Relaxed structures from a DFT study of S substituting for Sc at the coincidence interface of Al3Sc(111) with N-terminated wurtzite AlN(000-1)

They can include metastable forms and reference structures, such as a clean host or a free molecule. Learned potentials proposed many of the starting structures, and made any amorphous part.

A periodic cell (Al133N52SSc26), relaxed in r2SCAN with the first 42 atoms held:
212
Lattice="11.5584 0 0 -5.7792 10.0099 0 0.4357 -1.8215 26.6868" pbc="T T T"
Al 9.463 2.091 21.524
N 1.896 -0.734 21.646
N 5.02 0.044 21.645
N 8.093 0.797 21.587
N -0.288 1.554 21.588
N 5.932 3.157 21.632
N -2.54 3.924 21.591
N 0.586 4.606 21.641
N 3.678 5.422 21.628
N -1.651 6.96 21.646
N 4.521 8.515 21.634
N 2.839 2.342 21.706
N 6.767 6.238 21.708
N 1.432 7.695 21.701
Al 0.093 -0.245 22.242
Al 3.24 0.523 22.241
Al 6.345 1.363 22.238
Al 4.173 3.673 22.249
Al -1.172 5.153 22.244
Al 1.919 5.875 22.246
Al 4.947 6.727 22.242
Al -3.413 7.491 22.241
Al -0.34 8.261 22.237
Al 8.54 -0.987 22.253
Al 1.031 2.829 22.266
Al 7.252 4.425 22.26
Al 2.216 -0.417 24.783
Al 5.123 -0.433 24.786
Al 5.075 4.538 24.823
Al 2.209 4.629 24.821
Al -2.12 7.066 24.789
Al 3.72 7.064 24.816
Al 8.05 -0.421 24.884
Al 10.939 -0.405 24.853
Al 6.552 2.018 24.858
Al 0.74 2.106 24.886
Sc 3.612 2.074 24.883
Al 7.989 4.525 24.888
Al -0.712 4.599 24.859
Sc 6.587 7.032 24.88
Sc 0.801 7.121 24.885
Sc 9.444 2.069 24.973
Al 3.226 2.203 0.54
Al 1.763 4.736 0.544
Al 4.666 4.701 0.525
Al 0.319 7.223 0.523
Al 6.096 7.197 0.544
Al -3.998 9.729 0.543
Al -1.125 9.718 0.54
Al 1.805 9.717 0.54
Al 4.681 9.726 0.523
Sc 0.357 2.234 0.586
Sc 6.119 2.178 0.581
Al 9.024 2.202 0.575
Al -1.116 4.736 0.581
Al 7.537 4.699 0.577
Sc -2.594 7.227 0.585
Sc 3.223 7.217 0.584
Al 0.329 0.535 2.942
Sc 3.212 0.533 2.925
Al 6.108 0.527 2.921
Sc 9.002 0.524 2.919
Al 1.768 3.038 2.93
Al 4.658 3.027 2.925
Al 7.551 3.028 2.943
Al -2.572 5.537 2.945
Sc 0.326 5.548 2.927
Al 3.21 5.542 2.931
Sc 6.092 5.533 2.922
Al -4.022 8.04 2.933
Al -1.131 8.042 2.926
Al 1.776 8.04 2.927
Al 4.659 8.037 2.94
Al -1.114 3.035 2.95
Al 7.554 1.339 5.298
Al 1.756 1.361 5.31
Al 4.657 1.358 5.288
Al 10.426 1.35 5.316
Al 0.324 3.863 5.313
Sc 3.202 3.862 5.283
Al 6.09 3.862 5.298
Sc 8.987 3.858 5.332
Al -1.116 6.355 5.302
Al 1.763 6.364 5.314
Al 4.645 6.363 5.308
Al 7.519 6.356 5.301
Al -2.575 8.857 5.295
Sc 0.318 8.861 5.272
Al 3.206 8.859 5.309
Sc 6.095 8.867 5.332
Al 4.591 -0.335 7.645
Sc 6.128 2.151 7.65
Sc -2.611 7.135 7.63
Al 7.487 -0.352 7.68
Al 10.37 -0.303 7.678
Al 3.228 2.132 7.654
Sc 0.302 2.209 7.694
Al 8.971 2.185 7.713
Al -1.12 4.676 7.714
Al 1.783 4.665 7.691
Al 4.66 4.667 7.662
Al 7.517 4.67 7.688
Al 0.293 7.173 7.666
Sc 3.199 7.183 7.72
Al 6.081 7.194 7.688
Al 1.8 -0.277 7.769
Al 0.238 0.475 9.934
Al 4.687 2.843 9.904
Al -1.323 8.052 9.903
Al 5.856 0.334 10.03
Al 2.013 2.963 9.992
Al 3.278 5.478 10.045
Al 1.659 7.966 10.036
Al -4.104 8.117 9.956
Sc 8.776 0.532 10.08
Al 7.494 3.051 10.112
Sc 0.367 5.416 10.129
Al -2.587 5.47 10.084
Sc 6.116 5.57 10.071
Al -1.165 2.982 10.162
Al 4.626 8.134 10.226
Sc 3.304 0.585 12.033
S 0.814 0.582 12.105
Al 6.429 1.506 12.347
Sc 3.85 3.822 12.299
Al -3.211 7.269 12.291
Sc -0.033 8.344 12.295
Al 9.2 2.247 12.423
Al 0.877 2.903 12.393
Al 7.396 4.45 12.43
Al -1.309 4.972 12.443
Al 1.962 6.204 12.433
Al 4.804 6.574 12.407
Al 2.923 8.898 12.409
N 3.274 0.569 14.198
N -3.423 7.487 14.207
N 8.616 -0.969 14.342
N 6.393 1.351 14.295
N 9.464 2.098 14.329
N 0.985 2.902 14.313
N 5.016 6.746 14.318
N 4.114 3.657 14.357
N 7.228 4.437 14.353
N -1.203 5.176 14.357
N 1.906 5.96 14.371
N -0.296 8.278 14.355
Al 1.924 -0.708 14.83
Al 5.022 0.076 14.826
Al 2.783 2.338 14.822
Al 5.895 3.148 14.848
Al 6.788 6.242 14.836
Al -1.641 6.991 14.838
N 0.135 -0.203 14.875
Al 8.16 0.814 14.876
Al -0.329 1.586 14.92
Al -2.548 3.895 14.877
Al 0.579 4.687 14.877
Al 3.684 5.458 14.889
Al 1.486 7.759 14.88
Al 4.595 8.523 14.934
N 5.034 0.068 16.736
N 2.789 2.337 16.731
N 6.796 6.235 16.743
N -1.649 6.971 16.743
N 2.023 -0.756 16.763
N 8.143 0.824 16.802
N 5.908 3.134 16.752
N -2.551 3.899 16.802
N 0.586 4.678 16.773
N 3.686 5.43 16.784
N 1.452 7.75 16.772
N 4.511 8.45 16.831
N -0.345 1.679 16.852
Al 0.15 -0.228 17.052
Al 8.562 -1.005 17.323
Al 3.259 0.555 17.305
Al 6.345 1.344 17.286
Al 1.037 2.889 17.31
Al 4.12 3.626 17.28
Al 7.221 4.44 17.281
Al -1.19 5.19 17.285
Al 1.909 5.959 17.31
Al 5.015 6.709 17.331
Al -3.41 7.487 17.314
Al -0.323 8.27 17.277
Al 9.458 2.118 17.365
N 0.143 -0.246 19.111
N 8.538 -1.011 19.216
N 3.244 0.563 19.212
N 6.321 1.339 19.184
N 1.07 2.869 19.208
N 4.132 3.631 19.193
N 7.219 4.446 19.188
N -1.184 5.196 19.187
N 1.903 5.942 19.212
N 5.018 6.706 19.227
N -3.425 7.471 19.219
N -0.322 8.262 19.197
N 9.451 2.101 19.352
Al -0.21 1.528 19.646
Al 1.895 -0.732 19.714
Al 5.005 0.043 19.742
Al 8.044 0.746 19.688
Al 5.907 3.144 19.735
Al -2.565 4 19.686
Al 0.587 4.646 19.747
Al 3.683 5.426 19.735
Al -1.646 6.982 19.743
Al 4.572 8.521 19.708
Al 2.831 2.351 19.774
Al 6.778 6.23 19.777
Al 1.44 7.715 19.768

A periodic cell (Al133N52SSc26), relaxed in r2SCAN with the first 42 atoms held:
212
Lattice="11.5584 0 0 -5.7792 10.0099 0 0.4357 -1.8215 26.6868" pbc="T T T"
Al 9.463 2.091 21.524
N 1.896 -0.734 21.646
N 5.02 0.044 21.645
N 8.093 0.797 21.587
N -0.288 1.554 21.588
N 5.932 3.157 21.632
N -2.54 3.924 21.591
N 0.586 4.606 21.641
N 3.678 5.422 21.628
N -1.651 6.96 21.646
N 4.521 8.515 21.634
N 2.839 2.342 21.706
N 6.767 6.238 21.708
N 1.432 7.695 21.701
Al 0.093 -0.245 22.242
Al 3.24 0.523 22.241
Al 6.345 1.363 22.238
Al 4.173 3.673 22.249
Al -1.172 5.153 22.244
Al 1.919 5.875 22.246
Al 4.947 6.727 22.242
Al -3.413 7.491 22.241
Al -0.34 8.261 22.237
Al 8.54 -0.987 22.253
Al 1.031 2.829 22.266
Al 7.252 4.425 22.26
Al 2.216 -0.417 24.783
Al 5.123 -0.433 24.786
Al 5.075 4.538 24.823
Al 2.209 4.629 24.821
Al -2.12 7.066 24.789
Al 3.72 7.064 24.816
Al 8.05 -0.421 24.884
Al 10.939 -0.405 24.853
Al 6.552 2.018 24.858
Al 0.74 2.106 24.886
Sc 3.612 2.074 24.883
Al 7.989 4.525 24.888
Al -0.712 4.599 24.859
Sc 6.587 7.032 24.88
Sc 0.801 7.121 24.885
Sc 9.444 2.069 24.973
Al 3.221 2.218 0.533
Al 4.661 4.715 0.517
Al 1.758 4.753 0.534
Al 0.314 7.239 0.518
Al 6.093 7.21 0.533
Al -4.003 9.743 0.534
Al -1.13 9.733 0.531
Al 1.799 9.731 0.534
Al 4.677 9.74 0.514
Sc 6.115 2.191 0.568
Al 9.018 2.215 0.568
Sc 0.353 2.251 0.574
Al 7.531 4.714 0.566
Al -1.12 4.753 0.572
Sc -2.597 7.241 0.574
Sc 3.218 7.233 0.574
Al 6.098 0.549 2.905
Sc 8.997 0.548 2.905
Al 0.322 0.562 2.915
Sc 3.204 0.559 2.908
Al -1.121 3.065 2.931
Al 1.763 3.069 2.91
Al 4.647 3.055 2.907
Al 7.544 3.055 2.92
Al -2.581 5.567 2.929
Sc 0.318 5.576 2.911
Al 3.201 5.568 2.916
Sc 6.084 5.563 2.905
Al -4.023 8.064 2.914
Al -1.135 8.07 2.913
Al 1.768 8.066 2.919
Al 4.652 8.063 2.914
Al 1.735 1.396 5.267
Al 4.637 1.39 5.256
Al 7.542 1.38 5.254
Al 10.414 1.38 5.288
Al 0.309 3.911 5.283
Sc 3.187 3.899 5.266
Al 6.077 3.912 5.258
Sc 8.969 3.895 5.299
Al -1.138 6.4 5.283
Al 1.754 6.404 5.292
Al 4.628 6.415 5.281
Al 7.509 6.398 5.283
Al -2.591 8.89 5.274
Sc 0.309 8.901 5.268
Al 3.2 8.897 5.29
Sc 6.086 8.897 5.274
Al 4.576 -0.285 7.643
Al 7.519 -0.284 7.636
Al 3.194 2.162 7.634
Sc 6.117 2.223 7.552
Sc 0.287 2.272 7.629
Al 4.678 4.786 7.578
Sc -2.641 7.19 7.637
Al 0.274 7.205 7.64
Al 10.408 -0.253 7.661
Al 1.767 -0.233 7.664
Al 8.964 2.225 7.673
Al -1.156 4.723 7.669
Al 1.78 4.715 7.678
Al 7.524 4.723 7.684
Sc 3.174 7.247 7.711
Al 6.067 7.279 7.688
Al 4.653 3.094 9.668
Al 5.944 0.488 9.835
Al 0.363 0.668 9.891
Al -1.246 7.999 9.851
Al 1.927 3.006 9.978
Al -1.204 3.069 10.047
Al -4.054 8.324 10.027
Sc 8.836 0.559 10.105
Al 7.484 3.047 10.061
Al -2.592 5.496 10.099
Sc 0.332 5.476 10.051
Al 3.241 5.548 10.119
Sc 6.119 5.638 10.096
Al 1.624 8.035 10.084
Al 4.609 8.158 10.071
S 4.596 1.104 11.702
Sc 3.893 3.581 12.244
Sc 0.11 -0.567 12.299
Al 0.732 2.744 12.325
Al -3.24 7.266 12.29
Sc -0.19 8.653 12.28
Al 6.802 1.486 12.389
Al 7.473 4.384 12.425
Al -1.251 4.968 12.418
Al 1.84 6.209 12.399
Al 4.756 6.636 12.417
Al 9.491 2.224 12.462
Al 2.916 8.881 12.46
N -3.421 7.462 14.225
N 6.442 1.335 14.31
N 1.026 2.851 14.266
N 4.123 3.62 14.324
N 7.26 4.406 14.346
N -1.186 5.169 14.345
N 1.902 5.94 14.324
N 5.007 6.683 14.346
N -0.3 8.284 14.333
N 0.152 -0.253 14.377
N 9.499 2.072 14.394
N 2.813 9.022 14.407
N 3.255 0.541 14.594
Al 5.915 3.123 14.844
Al 0.591 4.646 14.842
Al 6.797 6.199 14.831
Al -1.627 6.984 14.826
Al 1.962 -0.734 14.873
Al 5.016 0.083 14.889
Al 8.176 0.801 14.924
Al -0.284 1.545 14.873
Al 2.8 2.299 14.875
Al -2.518 3.879 14.878
Al 3.676 5.407 14.876
Al 1.461 7.744 14.873
Al 4.583 8.482 14.893
N 0.584 4.648 16.75
N 6.803 6.2 16.739
N -1.651 6.974 16.74
N 1.899 -0.788 16.788
N 5.08 0.038 16.794
N 8.159 0.811 16.836
N -0.298 1.574 16.805
N 2.79 2.383 16.781
N 5.913 3.119 16.752
N -2.527 3.878 16.805
N 3.685 5.425 16.775
N 1.462 7.718 16.77
N 4.572 8.487 16.788
Al 3.247 0.545 17.197
Al 8.573 -1.022 17.303
Al 0.144 -0.255 17.289
Al 6.357 1.333 17.312
Al 9.489 2.091 17.346
Al 1.044 2.87 17.311
Al 4.13 3.628 17.301
Al 7.233 4.413 17.282
Al -1.183 5.186 17.277
Al 1.908 5.931 17.306
Al 5.027 6.698 17.305
Al -3.425 7.462 17.316
Al -0.307 8.251 17.3
N 8.55 -1.03 19.203
N 0.134 -0.253 19.191
N 3.238 0.548 19.17
N 6.331 1.338 19.202
N 1.057 2.857 19.206
N 4.142 3.63 19.206
N 7.226 4.437 19.187
N -1.178 5.191 19.18
N 1.904 5.926 19.208
N 5.018 6.707 19.208
N -3.423 7.462 19.219
N -0.315 8.246 19.21
N 9.472 2.092 19.341
Al 1.922 -0.74 19.727
Al 5 0.039 19.726
Al 8.054 0.735 19.682
Al -0.209 1.537 19.688
Al 5.914 3.139 19.744
Al -2.557 3.994 19.681
Al 3.685 5.419 19.737
Al -1.642 6.973 19.747
Al 4.558 8.497 19.74
Al 2.836 2.335 19.755
Al 0.587 4.639 19.75
Al 6.78 6.221 19.777
Al 1.443 7.701 19.77

A periodic cell (Al133N52SSc26), relaxed in r2SCAN with the first 42 atoms held:
212
Lattice="11.5584 0 0 -5.7792 10.0099 0 0.4357 -1.8215 26.6868" pbc="T T T"
Al 9.463 2.091 21.524
N 1.896 -0.734 21.646
N 5.02 0.044 21.645
N 8.093 0.797 21.587
N -0.288 1.554 21.588
N 5.932 3.157 21.632
N -2.54 3.924 21.591
N 0.586 4.606 21.641
N 3.678 5.422 21.628
N -1.651 6.96 21.646
N 4.521 8.515 21.634
N 2.839 2.342 21.706
N 6.767 6.238 21.708
N 1.432 7.695 21.701
Al 0.093 -0.245 22.242
Al 3.24 0.523 22.241
Al 6.345 1.363 22.238
Al 4.173 3.673 22.249
Al -1.172 5.153 22.244
Al 1.919 5.875 22.246
Al 4.947 6.727 22.242
Al -3.413 7.491 22.241
Al -0.34 8.261 22.237
Al 8.54 -0.987 22.253
Al 1.031 2.829 22.266
Al 7.252 4.425 22.26
Al 2.216 -0.417 24.783
Al 5.123 -0.433 24.786
Al 5.075 4.538 24.823
Al 2.209 4.629 24.821
Al -2.12 7.066 24.789
Al 3.72 7.064 24.816
Al 8.05 -0.421 24.884
Al 10.939 -0.405 24.853
Al 6.552 2.018 24.858
Al 0.74 2.106 24.886
Sc 3.612 2.074 24.883
Al 7.989 4.525 24.888
Al -0.712 4.599 24.859
Sc 6.587 7.032 24.88
Sc 0.801 7.121 24.885
Sc 9.444 2.069 24.973
Al 3.231 2.229 0.544
Al 4.668 4.726 0.525
Al 1.767 4.764 0.544
Al 0.322 7.249 0.525
Al 6.099 7.221 0.542
Al -1.122 9.746 0.54
Al 1.806 9.745 0.543
Al -3.995 9.755 0.541
Al 4.684 9.752 0.522
Sc 6.121 2.205 0.584
Al 9.024 2.227 0.579
Sc 0.362 2.264 0.583
Al 7.54 4.724 0.576
Al -1.114 4.763 0.578
Sc 3.224 7.243 0.585
Sc -2.588 7.253 0.584
Al 0.336 0.587 2.926
Sc 3.219 0.582 2.925
Al 6.111 0.579 2.932
Sc 9.007 0.572 2.927
Al -1.11 3.087 2.945
Al 1.781 3.092 2.933
Al 4.664 3.076 2.94
Al 7.551 3.077 2.949
Al -2.567 5.586 2.945
Sc 0.331 5.597 2.922
Al 3.217 5.587 2.942
Sc 6.098 5.581 2.919
Al -4.012 8.086 2.921
Al -1.121 8.092 2.926
Al 1.78 8.088 2.932
Al 4.662 8.082 2.926
Al 1.764 1.429 5.295
Al 4.666 1.424 5.31
Al 7.55 1.414 5.311
Al 10.427 1.415 5.303
Al 0.332 3.947 5.3
Sc 3.219 3.924 5.331
Al 6.102 3.932 5.314
Sc 8.993 3.926 5.331
Al -1.113 6.433 5.298
Al 1.773 6.432 5.309
Al 4.654 6.432 5.31
Al 7.528 6.426 5.299
Al -2.565 8.926 5.287
Sc 0.33 8.932 5.283
Al 3.216 8.929 5.312
Sc 6.102 8.93 5.273
Al 1.782 -0.182 7.646
Sc 0.293 2.319 7.629
Al 7.516 -0.252 7.689
Al 4.597 -0.237 7.652
Al 10.43 -0.213 7.667
Sc 6.129 2.258 7.69
Al 8.977 2.257 7.713
Al -1.126 4.79 7.687
Al 1.779 4.769 7.69
Al 4.7 4.806 7.676
Al 7.554 4.773 7.713
Sc -2.614 7.253 7.651
Al 0.3 7.266 7.66
Sc 3.209 7.271 7.719
Al 6.097 7.328 7.681
Al 3.226 2.205 7.766
Al 0.432 0.739 9.9
Al 4.659 3.177 9.929
Al -1.3 8.155 9.908
Al 5.924 0.402 9.99
Al 1.89 3.114 9.965
Al 1.694 8.055 10.041
Al 4.657 8.217 10.04
Al -4.059 8.4 10.029
Sc 8.866 0.597 10.131
Al -1.159 3.127 10.082
Al -2.512 5.613 10.111
Sc 0.356 5.555 10.07
Sc 6.221 5.766 10.078
Al 7.532 3.139 10.154
Al 3.318 5.557 10.221
Sc 3.23 0.472 12.028
S 4.496 2.613 12.096
Sc 0.049 -0.512 12.307
Al 0.709 2.754 12.304
Al -3.309 7.313 12.326
Sc -0.02 8.387 12.296
Al 6.477 1.393 12.39
Al 9.348 2.257 12.448
Al 7.512 4.536 12.413
Al -1.241 4.994 12.43
Al 1.883 6.189 12.407
Al 4.822 6.655 12.399
Al 2.974 8.843 12.445
N 3.233 0.504 14.193
N 1.004 2.84 14.225
N 6.405 1.313 14.313
N 7.246 4.39 14.315
N 1.925 5.917 14.317
N 4.998 6.661 14.323
N -3.427 7.429 14.266
N 0.13 -0.256 14.376
N 9.461 2.073 14.367
N -1.178 5.157 14.355
N -0.3 8.244 14.353
N 2.803 9.009 14.392
Al 1.935 -0.764 14.824
Al 5.011 0.045 14.821
Al 2.804 2.314 14.821
N 4.124 3.615 14.834
Al 0.605 4.635 14.839
Al 6.777 6.171 14.842
Al -1.632 6.958 14.845
Al 8.15 0.786 14.902
Al -0.315 1.55 14.862
Al 5.905 3.118 14.886
Al -2.532 3.877 14.875
Al 3.677 5.393 14.927
Al 1.474 7.713 14.883
Al 4.569 8.461 14.888
N 1.924 -0.775 16.735
N 5.01 0.043 16.734
N 2.725 2.25 16.749
N 0.595 4.632 16.748
N 6.793 6.188 16.747
N 8.146 0.789 16.82
N -0.33 1.569 16.787
N 5.996 3.088 16.796
N -2.523 3.875 16.801
N 3.661 5.494 16.829
N -1.653 6.957 16.75
N 1.448 7.72 16.774
N 4.578 8.486 16.781
Al 4.12 3.603 17.057
Al 8.574 -1.03 17.301
Al 0.144 -0.251 17.264
Al 3.227 0.524 17.302
Al 6.347 1.313 17.304
Al 9.466 2.081 17.34
Al 1.032 2.838 17.303
Al 7.243 4.403 17.307
Al -1.176 5.17 17.277
Al 1.901 5.936 17.329
Al 5.02 6.701 17.33
Al -3.429 7.454 17.299
Al -0.324 8.253 17.28
N 4.13 3.615 19.127
N 8.552 -1.035 19.201
N 0.14 -0.255 19.174
N 3.236 0.532 19.21
N 6.322 1.31 19.197
N 1.05 2.85 19.201
N 7.23 4.44 19.205
N -1.179 5.185 19.181
N 1.889 5.925 19.224
N 5.023 6.71 19.226
N -3.427 7.467 19.207
N -0.32 8.25 19.198
N 9.465 2.085 19.338
Al 1.912 -0.75 19.742
Al 5.005 0.029 19.744
Al 8.049 0.729 19.682
Al -0.212 1.533 19.685
Al 2.843 2.351 19.738
Al 5.888 3.135 19.708
Al -2.559 3.991 19.684
Al 0.584 4.633 19.75
Al 3.686 5.393 19.703
Al -1.644 6.971 19.738
Al 4.559 8.494 19.74
Al 6.78 6.219 19.778
Al 1.44 7.699 19.768

A periodic cell (Al133N52SSc26), relaxed in r2SCAN with the first 42 atoms held:
212
Lattice="11.5584 0 0 -5.7792 10.0099 0 0.4357 -1.8215 26.6868" pbc="T T T"
Al 9.463 2.091 21.524
N 1.896 -0.734 21.646
N 5.02 0.044 21.645
N 8.093 0.797 21.587
N -0.288 1.554 21.588
N 5.932 3.157 21.632
N -2.54 3.924 21.591
N 0.586 4.606 21.641
N 3.678 5.422 21.628
N -1.651 6.96 21.646
N 4.521 8.515 21.634
N 2.839 2.342 21.706
N 6.767 6.238 21.708
N 1.432 7.695 21.701
Al 0.093 -0.245 22.242
Al 3.24 0.523 22.241
Al 6.345 1.363 22.238
Al 4.173 3.673 22.249
Al -1.172 5.153 22.244
Al 1.919 5.875 22.246
Al 4.947 6.727 22.242
Al -3.413 7.491 22.241
Al -0.34 8.261 22.237
Al 8.54 -0.987 22.253
Al 1.031 2.829 22.266
Al 7.252 4.425 22.26
Al 2.216 -0.417 24.783
Al 5.123 -0.433 24.786
Al 5.075 4.538 24.823
Al 2.209 4.629 24.821
Al -2.12 7.066 24.789
Al 3.72 7.064 24.816
Al 8.05 -0.421 24.884
Al 10.939 -0.405 24.853
Al 6.552 2.018 24.858
Al 0.74 2.106 24.886
Sc 3.612 2.074 24.883
Al 7.989 4.525 24.888
Al -0.712 4.599 24.859
Sc 6.587 7.032 24.88
Sc 0.801 7.121 24.885
Sc 9.444 2.069 24.973
Al 3.252 2.214 0.541
Al 1.788 4.75 0.541
Al 4.69 4.711 0.523
Al 0.343 7.236 0.525
Al 6.123 7.207 0.543
Al -3.972 9.738 0.54
Al -1.101 9.729 0.543
Al 1.827 9.728 0.541
Al 4.705 9.736 0.523
Sc 0.382 2.247 0.581
Sc 6.145 2.187 0.581
Al 9.047 2.212 0.575
Al -1.094 4.748 0.577
Al 7.561 4.712 0.578
Sc -2.565 7.238 0.587
Sc 3.246 7.23 0.584
Al 6.153 0.543 2.932
Sc 9.047 0.545 2.92
Al 0.376 0.555 2.925
Sc 3.26 0.552 2.925
Al 4.707 3.045 2.924
Al 7.596 3.049 2.942
Al -1.071 3.06 2.943
Al 1.816 3.063 2.919
Al -2.525 5.563 2.949
Sc 0.371 5.57 2.917
Al 3.255 5.562 2.926
Sc 6.138 5.555 2.926
Al -3.968 8.059 2.931
Al -1.08 8.063 2.939
Al 1.817 8.061 2.94
Al 4.702 8.055 2.929
Al 1.82 1.389 5.285
Al 4.723 1.387 5.293
Al 7.619 1.368 5.298
Al 10.494 1.376 5.299
Al 0.388 3.906 5.296
Sc 3.271 3.889 5.27
Al 6.159 3.902 5.3
Sc 9.05 3.889 5.329
Al -1.058 6.389 5.311
Al 1.83 6.393 5.308
Al 4.712 6.391 5.312
Al 7.597 6.394 5.312
Al -2.511 8.887 5.309
Sc 0.377 8.89 5.329
Al 3.271 8.887 5.307
Sc 6.159 8.887 5.284
Al 3.318 2.178 7.642
Sc 6.229 2.215 7.626
Al 7.609 -0.298 7.687
Al 10.51 -0.265 7.661
Al 1.865 -0.236 7.655
Al 9.078 2.208 7.683
Sc 0.397 2.264 7.65
Al -1.054 4.708 7.71
Al 1.886 4.692 7.678
Al 4.746 4.713 7.665
Al 7.613 4.734 7.712
Sc -2.52 7.199 7.687
Al 0.402 7.165 7.671
Sc 3.281 7.221 7.72
Al 6.171 7.255 7.691
Al 4.665 -0.271 7.764
Al 0.513 0.669 9.906
Al 4.79 2.877 9.896
Al -0.983 8.008 9.921
Al 6.12 0.436 9.956
Al 2.107 2.938 10.029
Al 3.374 5.496 10.037
Al 4.719 8.146 10.047
Al -4.034 8.306 9.986
Sc 8.997 0.542 10.068
Al -1.075 2.995 10.109
Al 7.656 3.063 10.076
Sc 0.473 5.365 10.074
Sc 6.231 5.655 10.13
Al -2.456 5.538 10.156
Al 1.743 7.984 10.225
Sc 3.164 0.597 12.028
S -1.387 8.448 12.084
Sc 0.082 -0.539 12.309
Al 6.424 1.618 12.303
Al 0.799 2.814 12.341
Sc 3.893 3.837 12.294
Al 9.333 2.192 12.435
Al 7.448 4.403 12.44
Al -1.224 4.857 12.414
Al 1.933 6.132 12.395
Al 4.746 6.643 12.431
Al -3.427 7.334 12.373
Al 3.003 8.921 12.414
N 3.196 0.572 14.192
N 6.34 1.33 14.227
N 0.957 2.873 14.288
N -1.227 5.166 14.316
N 1.861 5.973 14.32
N -3.471 7.439 14.288
N 2.753 9.015 14.332
N 0.102 -0.235 14.377
N 9.431 2.062 14.362
N 4.082 3.643 14.354
N 7.224 4.406 14.354
N 4.984 6.703 14.369
Al 1.913 -0.739 14.823
Al 4.979 0.041 14.822
Al 2.75 2.332 14.819
Al 5.87 3.125 14.837
Al 0.548 4.68 14.847
N -0.343 8.257 14.828
Al 8.091 0.79 14.862
Al -0.35 1.56 14.87
Al -2.555 3.874 14.875
Al 3.636 5.444 14.885
Al 6.755 6.194 14.87
Al -1.665 6.966 14.882
Al 1.419 7.751 14.92
Al 4.533 8.494 14.887
N 1.913 -0.741 16.735
N 2.755 2.345 16.727
N 5.892 3.129 16.742
N 4.967 0.142 16.755
N 8.101 0.805 16.791
N -0.343 1.581 16.796
N -2.558 3.865 16.801
N 0.556 4.659 16.753
N 3.657 5.42 16.78
N 6.759 6.204 16.765
N -1.738 6.905 16.793
N 1.513 7.71 16.817
N 4.553 8.504 16.78
Al -0.347 8.265 17.056
Al 8.558 -1.011 17.32
Al 0.128 -0.241 17.266
Al 3.216 0.569 17.302
Al 6.306 1.344 17.299
Al 9.439 2.08 17.332
Al 1.011 2.872 17.288
Al 4.103 3.619 17.275
Al 7.208 4.417 17.286
Al -1.22 5.17 17.304
Al 1.89 5.936 17.328
Al 4.99 6.705 17.309
Al -3.458 7.468 17.316
N -0.334 8.261 19.135
N 8.545 -1.012 19.213
N 0.127 -0.25 19.174
N 3.213 0.555 19.21
N 6.315 1.339 19.194
N 1.046 2.856 19.19
N 4.121 3.624 19.19
N 7.21 4.438 19.191
N -1.192 5.18 19.198
N 1.888 5.921 19.223
N 4.995 6.712 19.211
N -3.453 7.48 19.22
N 9.453 2.088 19.335
Al 1.9 -0.741 19.744
Al 4.998 0.02 19.713
Al 8.036 0.741 19.688
Al -0.223 1.539 19.677
Al 5.897 3.137 19.739
Al -2.573 3.992 19.685
Al 3.668 5.42 19.735
Al -1.644 6.992 19.71
Al 1.409 7.714 19.731
Al 4.544 8.503 19.74
Al 2.818 2.346 19.77
Al 0.573 4.638 19.751
Al 6.764 6.226 19.772
